| crystal | symmetry | functional | average distance d_avg from Ti to the 5 nearest atoms [Å] | average distance d_avg from Hf to the 5 nearest atoms [Å] |
|---|---|---|---|---|
| Sr4Hf3TiO11 | Pm | r2SCAN | 2.000 | 2.061 |